Computed values

1. Rb3VF6 (P-1): r²SCAN+U magnetization M 0.20 μB per atom